At the a mean-field microkinetic model on r2SCAN+rVV10//rev-vdW-DF2 (worse than guessing on published processes) level, Co(CO)3(NO)/SiCl4/H2 thermal ALD of CoSi2 (dosed in that order) on Si-terminated CoSi2(111) (doses: 10 Pa for 2 s then 100 Pa for 10 s then 100 Pa for 10 s, with 5 s purges) (remark: this model missed its lab check; the model has no sink for the precursor's carbon, so any that stays limits growth; no growth of CoSi2, with solid Si3N4 favoured; that may be false, as this functional puts deposition too far uphill; not yet steady) shows a net number of Co atoms deposited per unit area per cycle at 300 °C of 0.060 atoms/nm² and a net number of Si atoms deposited per unit area per cycle at 300 °C of 0.058 atoms/nm².